{"compound": "an isolated pair of neutral Rb and Hg atoms", "system": "lowest electronic state found, relative to the separate atoms", "method": "scalar-relativistic ωB97M-V", "remark": "not checked against measurements", "interaction energy (2.4 Å apart) [eV]": 2.334, "interaction energy (2.6 Å apart) [eV]": 1.290, "interaction energy (2.8 Å apart) [eV]": 0.682, "interaction energy (3 Å apart) [eV]": 0.333, "interaction energy (3.25 Å apart) [eV]": 0.104, "interaction energy (3.5 Å apart) [eV]": 0.003}
{"compound": "an isolated pair of neutral Rb and Pb atoms", "system": "lowest electronic state found, relative to the separate atoms", "method": "scalar-relativistic ωB97M-V", "remark": "not checked against measurements", "interaction energy (0.8 Å apart) [eV]": 705.2, "interaction energy (0.9 Å apart) [eV]": 438.2, "interaction energy (1 Å apart) [eV]": 279.6}
{"compound": "neutral Be atom interacting with a neutral Ge atom in vacuum", "system": "pair energy minus the sum of the isolated-atom energies, lowest state found", "method": "scalar-relativistic r2SCAN", "remark": "not checked against measurements", "interaction energy (0.1 Å apart) [eV]": 8994.6, "interaction energy (0.125 Å apart) [eV]": 6249.4, "interaction energy (0.15 Å apart) [eV]": 4529.1, "interaction energy (0.2 Å apart) [eV]": 2573.6, "interaction energy (0.25 Å apart) [eV]": 1587.7, "interaction energy (0.3 Å apart) [eV]": 1050.7}
{"compound": "an isolated pair of neutral He and Fe atoms", "system": "lowest electronic state found, relative to the separate atoms", "method": "scalar-relativistic PBE0", "remark": "not checked against measurements", "interaction energy (1.2 Å apart) [eV]": 4.171, "interaction energy (1.3 Å apart) [eV]": 2.981, "interaction energy (1.4 Å apart) [eV]": 2.143, "interaction energy (1.5 Å apart) [eV]": 1.572, "interaction energy (1.6 Å apart) [eV]": 1.217, "interaction energy (1.8 Å apart) [eV]": 0.803}
{"compound": "neutral As atom interacting with a neutral Pt atom in vacuum", "system": "pair energy minus the sum of the isolated-atom energies, lowest state found", "method": "scalar-relativistic Hartree-Fock", "remark": "not checked against measurements", "interaction energy (0.35 Å apart) [eV]": 8839.8, "interaction energy (0.4 Å apart) [eV]": 6061.8, "interaction energy (0.45 Å apart) [eV]": 4281.8, "interaction energy (0.5 Å apart) [eV]": 3064.2, "interaction energy (0.6 Å apart) [eV]": 1602.7, "interaction energy (0.7 Å apart) [eV]": 897.8}
{"compound": "neutral Be atom interacting with a neutral Mg atom in vacuum", "system": "pair energy minus the sum of the isolated-atom energies, lowest state found", "method": "scalar-relativistic r2SCAN", "remark": "not checked against measurements", "interaction energy (0.6 Å apart) [eV]": 101.5, "interaction energy (0.7 Å apart) [eV]": 62.32, "interaction energy (0.8 Å apart) [eV]": 40.48, "interaction energy (0.9 Å apart) [eV]": 27.84, "interaction energy (1 Å apart) [eV]": 20.16, "interaction energy (1.1 Å apart) [eV]": 15.17}
{"compound": "neutral Mn atom interacting with a neutral Co atom in vacuum", "system": "pair energy minus the sum of the isolated-atom energies, lowest state found", "method": "scalar-relativistic ωB97M-V", "remark": "not checked against measurements", "interaction energy (0.6 Å apart) [eV]": 565.3, "interaction energy (0.7 Å apart) [eV]": 306.7, "interaction energy (0.8 Å apart) [eV]": 176.1, "interaction energy (0.9 Å apart) [eV]": 103.3, "interaction energy (1 Å apart) [eV]": 60.31, "interaction energy (1.1 Å apart) [eV]": 35.22}
{"compound": "neutral Zn atom interacting with a neutral Br atom in vacuum", "system": "pair energy minus the sum of the isolated-atom energies, lowest state found", "method": "scalar-relativistic CCSD(T)", "remark": "not checked against measurements", "interaction energy (0.8 Å apart) [eV]": 306.0, "interaction energy (0.9 Å apart) [eV]": 179.1, "interaction energy (1 Å apart) [eV]": 109.3, "interaction energy (1.1 Å apart) [eV]": 68.75, "interaction energy (1.2 Å apart) [eV]": 43.82, "interaction energy (1.3 Å apart) [eV]": 27.85}
{"compound": "neutral Na atom interacting with a neutral Cu atom in vacuum", "system": "pair energy minus the sum of the isolated-atom energies, lowest state found", "method": "scalar-relativistic Hartree-Fock", "remark": "not checked against measurements", "interaction energy (0.45 Å apart) [eV]": 855.3, "interaction energy (0.5 Å apart) [eV]": 627.6, "interaction energy (0.6 Å apart) [eV]": 358.7, "interaction energy (0.7 Å apart) [eV]": 218.1, "interaction energy (0.8 Å apart) [eV]": 135.9, "interaction energy (0.9 Å apart) [eV]": 83.12}
{"compound": "neutral V atom interacting with a neutral La atom in vacuum", "system": "pair energy minus the sum of the isolated-atom energies, lowest state found", "method": "scalar-relativistic LDA", "remark": "not checked against measurements", "interaction energy (0.3 Å apart) [eV]": 8082.3, "interaction energy (0.35 Å apart) [eV]": 5452.2, "interaction energy (0.4 Å apart) [eV]": 3839.0, "interaction energy (0.45 Å apart) [eV]": 2760.2, "interaction energy (0.5 Å apart) [eV]": 1981.3, "interaction energy (0.6 Å apart) [eV]": 1061.6}
{"compound": "neutral Tc atom interacting with a neutral Os atom in vacuum", "system": "pair energy minus the sum of the isolated-atom energies, lowest state found", "method": "scalar-relativistic Hartree-Fock", "remark": "not checked against measurements; lacks spin-orbit coupling, which matters here", "interaction energy (1.1 Å apart) [eV]": 142.0, "interaction energy (1.2 Å apart) [eV]": 86.19, "interaction energy (1.3 Å apart) [eV]": 52.24, "interaction energy (1.4 Å apart) [eV]": 31.76, "interaction energy (1.5 Å apart) [eV]": 19.65, "interaction energy (1.6 Å apart) [eV]": 12.67}
{"compound": "neutral Ar atom interacting with a neutral Tc atom in vacuum", "system": "pair energy minus the sum of the isolated-atom energies, lowest state found", "method": "scalar-relativistic PBE0", "remark": "not checked against measurements", "interaction energy (0.6 Å apart) [eV]": 809.3, "interaction energy (0.7 Å apart) [eV]": 494.3, "interaction energy (0.8 Å apart) [eV]": 305.7, "interaction energy (0.9 Å apart) [eV]": 187.4, "interaction energy (1 Å apart) [eV]": 118.3, "interaction energy (1.1 Å apart) [eV]": 76.75}
{"compound": "neutral C atom interacting with a neutral Sc atom in vacuum", "system": "pair energy minus the sum of the isolated-atom energies, lowest state found", "method": "scalar-relativistic PBE0", "remark": "not checked against measurements", "interaction energy (0.1 Å apart) [eV]": 9321.4, "interaction energy (0.125 Å apart) [eV]": 6550.8, "interaction energy (0.15 Å apart) [eV]": 4840.0, "interaction energy (0.2 Å apart) [eV]": 2870.3, "interaction energy (0.25 Å apart) [eV]": 1809.9, "interaction energy (0.3 Å apart) [eV]": 1196.9}
{"compound": "neutral K atom interacting with a neutral I atom in vacuum", "system": "pair energy minus the sum of the isolated-atom energies, lowest state found", "method": "scalar-relativistic PBE0", "remark": "not checked against measurements", "interaction energy (1.2 Å apart) [eV]": 89.63, "interaction energy (1.3 Å apart) [eV]": 62.44, "interaction energy (1.4 Å apart) [eV]": 43.61, "interaction energy (1.5 Å apart) [eV]": 30.99, "interaction energy (1.6 Å apart) [eV]": 22.16, "interaction energy (1.8 Å apart) [eV]": 10.68}
{"compound": "an isolated pair of neutral Zr and Sn atoms", "system": "lowest electronic state found, relative to the separate atoms", "method": "scalar-relativistic PBE0", "remark": "not checked against measurements", "interaction energy (1.3 Å apart) [eV]": 70.45, "interaction energy (1.4 Å apart) [eV]": 47.60, "interaction energy (1.5 Å apart) [eV]": 31.90, "interaction energy (1.6 Å apart) [eV]": 21.02, "interaction energy (1.8 Å apart) [eV]": 8.584, "interaction energy (2 Å apart) [eV]": 2.342}
{"compound": "neutral I atom interacting with a neutral W atom in vacuum", "system": "pair energy minus the sum of the isolated-atom energies, lowest state found", "method": "scalar-relativistic PBE0", "remark": "not checked against measurements; lacks spin-orbit coupling, which matters here", "interaction energy (1.2 Å apart) [eV]": 134.1, "interaction energy (1.3 Å apart) [eV]": 89.98, "interaction energy (1.4 Å apart) [eV]": 60.57, "interaction energy (1.5 Å apart) [eV]": 39.81, "interaction energy (1.6 Å apart) [eV]": 25.70, "interaction energy (1.8 Å apart) [eV]": 9.563}
{"compound": "neutral Ge atom interacting with a neutral As atom in vacuum", "system": "pair energy minus the sum of the isolated-atom energies, lowest state found", "method": "scalar-relativistic PBE0", "remark": "not checked against measurements", "interaction energy (0.25 Å apart) [eV]": 10700.0, "interaction energy (0.3 Å apart) [eV]": 7009.2, "interaction energy (0.35 Å apart) [eV]": 4629.8, "interaction energy (0.4 Å apart) [eV]": 3199.9, "interaction energy (0.45 Å apart) [eV]": 2298.9, "interaction energy (0.5 Å apart) [eV]": 1673.5}
{"compound": "neutral Rh atom interacting with a neutral In atom in vacuum", "system": "pair energy minus the sum of the isolated-atom energies, lowest state found", "method": "scalar-relativistic CCSD(T)", "remark": "not checked against measurements", "interaction energy (1.5 Å apart) [eV]": 26.54, "interaction energy (1.6 Å apart) [eV]": 15.95, "interaction energy (1.8 Å apart) [eV]": 4.578, "interaction energy (2 Å apart) [eV]": -0.058, "interaction energy (2.2 Å apart) [eV]": -1.648}
{"compound": "neutral Y atom interacting with a neutral Re atom in vacuum", "system": "pair energy minus the sum of the isolated-atom energies, lowest state found", "method": "scalar-relativistic MP2", "remark": "not checked against measurements; lacks spin-orbit coupling, which matters here; less sure, as one determinant describes the pair poorly", "interaction energy (2 Å apart) [eV]": -1.675}
{"compound": "neutral Na atom interacting with a neutral Ba atom in vacuum", "system": "pair energy minus the sum of the isolated-atom energies, lowest state found", "method": "scalar-relativistic PBE0", "remark": "not checked against measurements", "interaction energy (1.8 Å apart) [eV]": 8.389, "interaction energy (2 Å apart) [eV]": 4.707, "interaction energy (2.2 Å apart) [eV]": 2.777, "interaction energy (2.4 Å apart) [eV]": 1.694, "interaction energy (2.6 Å apart) [eV]": 1.031, "interaction energy (2.8 Å apart) [eV]": 0.610}
{"compound": "neutral Na atom interacting with a neutral La atom in vacuum", "system": "pair energy minus the sum of the isolated-atom energies, lowest state found", "method": "scalar-relativistic MP2", "remark": "not checked against measurements; less sure, as one determinant describes the pair poorly", "interaction energy (2.2 Å apart) [eV]": 2.148, "interaction energy (2.4 Å apart) [eV]": 1.174, "interaction energy (2.6 Å apart) [eV]": 0.607, "interaction energy (2.8 Å apart) [eV]": 0.330}
{"compound": "neutral Be atom interacting with a neutral Hg atom in vacuum", "system": "pair energy minus the sum of the isolated-atom energies, lowest state found", "method": "scalar-relativistic ωB97M-V", "remark": "not checked against measurements", "interaction energy (1 Å apart) [eV]": 47.80, "interaction energy (1.1 Å apart) [eV]": 31.55, "interaction energy (1.2 Å apart) [eV]": 21.25, "interaction energy (1.3 Å apart) [eV]": 14.51, "interaction energy (1.4 Å apart) [eV]": 9.989, "interaction energy (1.5 Å apart) [eV]": 6.894}
{"compound": "an isolated pair of neutral Ca and Ba atoms", "system": "lowest electronic state found, relative to the separate atoms", "method": "scalar-relativistic r2SCAN", "remark": "not checked against measurements", "interaction energy (1.3 Å apart) [eV]": 63.22, "interaction energy (1.4 Å apart) [eV]": 45.35, "interaction energy (1.5 Å apart) [eV]": 32.66, "interaction energy (1.6 Å apart) [eV]": 23.64, "interaction energy (1.8 Å apart) [eV]": 12.26, "interaction energy (2 Å apart) [eV]": 6.222}
{"compound": "neutral H atom interacting with a neutral Pd atom in vacuum", "system": "pair energy minus the sum of the isolated-atom energies, lowest state found", "method": "scalar-relativistic Hartree-Fock", "remark": "not checked against measurements", "interaction energy (0.25 Å apart) [eV]": 603.8, "interaction energy (0.3 Å apart) [eV]": 413.8, "interaction energy (0.35 Å apart) [eV]": 289.9, "interaction energy (0.4 Å apart) [eV]": 205.2, "interaction energy (0.45 Å apart) [eV]": 146.5, "interaction energy (0.5 Å apart) [eV]": 105.6}
{"compound": "neutral Ne atom interacting with a neutral Os atom in vacuum", "system": "pair energy minus the sum of the isolated-atom energies, lowest state found", "method": "scalar-relativistic LDA", "remark": "not checked against measurements; lacks spin-orbit coupling, which matters here", "interaction energy (1.5 Å apart) [eV]": 7.719, "interaction energy (1.6 Å apart) [eV]": 4.947, "interaction energy (1.8 Å apart) [eV]": 2.197, "interaction energy (2 Å apart) [eV]": 1.023, "interaction energy (2.2 Å apart) [eV]": 0.446, "interaction energy (2.4 Å apart) [eV]": 0.179}
{"compound": "neutral Na atom interacting with a neutral Rb atom in vacuum", "system": "pair energy minus the sum of the isolated-atom energies, lowest state found", "method": "scalar-relativistic ωB97M-V", "remark": "not checked against measurements", "interaction energy (1.1 Å apart) [eV]": 56.54, "interaction energy (1.2 Å apart) [eV]": 40.21, "interaction energy (1.3 Å apart) [eV]": 28.54, "interaction energy (1.4 Å apart) [eV]": 20.14, "interaction energy (1.5 Å apart) [eV]": 14.16, "interaction energy (1.6 Å apart) [eV]": 9.947}
{"compound": "an isolated pair of neutral Se and Kr atoms", "system": "lowest electronic state found, relative to the separate atoms", "method": "scalar-relativistic Hartree-Fock", "remark": "not checked against measurements", "interaction energy (2.2 Å apart) [eV]": 2.870, "interaction energy (2.4 Å apart) [eV]": 2.171, "interaction energy (2.6 Å apart) [eV]": 1.237, "interaction energy (2.8 Å apart) [eV]": 0.701, "interaction energy (3 Å apart) [eV]": 0.394, "interaction energy (3.25 Å apart) [eV]": 0.189}
{"compound": "an isolated pair of neutral Br and Au atoms", "system": "lowest electronic state found, relative to the separate atoms", "method": "scalar-relativistic ωB97M-V", "remark": "not checked against measurements", "interaction energy (0.8 Å apart) [eV]": 600.5, "interaction energy (0.9 Å apart) [eV]": 368.0, "interaction energy (1 Å apart) [eV]": 226.6, "interaction energy (1.1 Å apart) [eV]": 140.8, "interaction energy (1.2 Å apart) [eV]": 88.20, "interaction energy (1.3 Å apart) [eV]": 55.35}
{"compound": "neutral Ne atom interacting with a neutral Si atom in vacuum", "system": "pair energy minus the sum of the isolated-atom energies, lowest state found", "method": "scalar-relativistic r2SCAN", "remark": "not checked against measurements", "interaction energy (0.1 Å apart) [eV]": 10474.8, "interaction energy (0.125 Å apart) [eV]": 7358.1, "interaction energy (0.15 Å apart) [eV]": 5441.7, "interaction energy (0.2 Å apart) [eV]": 3254.3, "interaction energy (0.25 Å apart) [eV]": 2067.2, "interaction energy (0.3 Å apart) [eV]": 1368.4}
{"compound": "neutral Ar atom interacting with a neutral Kr atom in vacuum", "system": "pair energy minus the sum of the isolated-atom energies, lowest state found", "method": "scalar-relativistic MP2", "remark": "the same calculation in r2SCAN missed its lab check on noble gases' repulsion below 80 eV", "interaction energy (2.6 Å apart) [eV]": 0.800, "interaction energy (2.8 Å apart) [eV]": 0.369, "interaction energy (3 Å apart) [eV]": 0.156, "interaction energy (3.25 Å apart) [eV]": 0.040, "interaction energy (3.5 Å apart) [eV]": -0.001}
{"compound": "neutral Li atom interacting with a neutral Ti atom in vacuum", "system": "pair energy minus the sum of the isolated-atom energies, lowest state found", "method": "scalar-relativistic LDA", "remark": "not checked against measurements", "interaction energy (0.07 Å apart) [eV]": 8446.0, "interaction energy (0.1 Å apart) [eV]": 5006.9, "interaction energy (0.125 Å apart) [eV]": 3533.9, "interaction energy (0.15 Å apart) [eV]": 2625.6, "interaction energy (0.2 Å apart) [eV]": 1590.1, "interaction energy (0.25 Å apart) [eV]": 1025.4}
{"compound": "neutral Al atom interacting with a neutral I atom in vacuum", "system": "pair energy minus the sum of the isolated-atom energies, lowest state found", "method": "scalar-relativistic ωB97M-V", "remark": "not checked against measurements", "interaction energy (1.2 Å apart) [eV]": 57.51, "interaction energy (1.3 Å apart) [eV]": 39.80, "interaction energy (1.4 Å apart) [eV]": 27.04, "interaction energy (1.5 Å apart) [eV]": 17.73, "interaction energy (1.6 Å apart) [eV]": 10.95, "interaction energy (1.8 Å apart) [eV]": 2.650}